With DFT-r2SCAN, we obtain for NaBa2OsO6(1 1 0) (Fm-3m, no. 225) (terminated by 2 O, with NaBa2OsO2 beneath) a γ_surf of 0.74 J/m².

With r²SCAN with HSE06 band edges, we obtain for As on Si's site in chalcopyrite CdSiAs2 (I-42d) (in the growth that favours it most) a ΔHf (EF = E_VBM + Eg/2) of 0.84 eV.

With r²SCAN with HSE06 band edges, we obtain for a sulfur vacancy in SrMg2S3 (P-3m1, no. 164) (at (0, 0, 0.5) on the 1b Wyckoff position) (remark: further charges may be stable) an E_ZPL (hole capture, initial charge +1) of 2.36 eV, an E_rel (h⁺ capture at q = +1) of 0.75 eV, a mean phonon energy ħω for hole capture at q = +1 of 36 meV, a lower bound on the Huang–Rhys factor S for hole capture in charge state +1 of 21.0, a classical activation barrier to radiationless hole capture at a centre of charge +1 of 0.86 eV and an Eem (radiative h⁺ capture, initial charge +1) of 1.61 eV.

Calculations on a statistically disordered mixed crystal of Mo0.15Pt0.85Se2 (P-3m1, no. 164) with r²SCAN+rVV10 yield a ΔEf of -0.42 eV atom⁻¹.

Calculations on GdTa3O9(1 0 -1) (P2_1/m, no. 11) (Gd-terminated, with 2 O beneath) with DFT-r2SCAN yield a γ_surf of 1.20 J/m².

With r²SCAN+U, we obtain for the (11-22) surface of LaCoSeO6 (P312) (ending in O over 2 O) an out-of-plane displacement of outer oxygen atoms (positive away from the slab centre) of -0.17 Å.

With r²SCAN with HSE06 band edges, we obtain for an oxygen vacancy in mullite-type Bi2Al4O9 (Wyckoff position 4g (0.14, 0.07, 0), chemical potential limit giving the lowest defect formation energy) (remark: further charges may be stable) a defect formation energy of the +2 charge state for EF at the valence band edge of -2.40 eV, a defect formation energy of the +1 charge state for EF at the valence band edge of 0.03 eV and a defect formation energy of the 0 charge state for EF at the valence band edge of 2.71 eV.

With r²SCAN with HSE06 band edges, we obtain for antisite copper on the zinc sublattice in wurtz-kesterite Cu2ZnSiS4 (under the most favorable growth conditions for the defect) (remark: further charges may be stable) a ΔHf (EF = E_VBM + Eg/2) of -0.46 eV.

With DD-RSH-CAM, we obtain for an oxygen vacancy in Li2HPO3·H2O (P2_1/c, no. 14) a (0/2+) charge transition level above the VBM of 4.80 eV, a (0/2+) charge transition level below the CBM of 6.05 eV, a (2-/0) charge transition level above the VBM of 8.04 eV and a (2-/0) charge transition level below the CBM of 2.81 eV.

Calculations on a cadmium vacancy in Ag2CdSiTe4 (I-42m, no. 121) (under the most favorable growth conditions for the defect) with r²SCAN+rVV10 with HSE06 band edges (remark: further charges may be stable) yield a ΔHf (EF = E_VBM + Eg/2) of 0.54 eV.

Calculations on a neutral oxygen vacancy in bixbyite In2O3 (net charge 0) with DFT-r2SCAN (remark: In r2SCAN the vacancy relaxed to another form in the larger cell than in the smaller, whose atoms are shown below, with a neighbour's distance 0.23 Å different; this method missed its lab check) yield a formation energy with respect to 1/2 O2 in the gas phase of 4.07 eV.

With r²SCAN with HSE06 band edges, we obtain for silicon at the boron position in CsNa8B21O36 (I-4, no. 82) (at (x, y, z) = (0.12, 0.77, 0.17), Wyckoff 8g) a (-/+) charge transition level above the VBM of 5.54 eV and a (-/+) charge transition level below the CBM of 1.02 eV.

With DFT-r2SCAN, we obtain for PdO2(0 0 1) (P4_2/mnm, no. 136) (terminated by half a plane of PdO2, with PdO2 beneath) a work function Φ of 5.93 eV.

Calculations on aluminum at the zinc position in HgZn2Te3 (Cc, no. 9) (at (0.0, 0.42, 0.0), Wyckoff 4a) with r²SCAN+rVV10 with HSE06 band edges yield a (0/+) charge transition level above the VBM of 1.43 eV and a (0/+) charge transition level below the CBM of 0.01 eV.

Calculations on Ba2CoB6O12(01-15) (R-3, no. 148) (O-terminated, with O and O beneath, from the bulk band edges) with r²SCAN+U yield a VBM depth below vacuum of 5.71 eV.

Calculations on the complex formed by antisite nitrogen on the boron sublattice and an interstitial hydrogen atom in h-BN (P6_3/mmc, no. 194) with DFT-HSE06 (remark: the host may rearrange around N_B–H_i(-1)) yield a (-/0) charge transition level above the VBM of 3.86 eV, a (-/0) charge transition level below the CBM of 1.69 eV, a (2-/-) charge transition level above the VBM of 4.58 eV and a (2-/-) charge transition level below the CBM of 0.97 eV.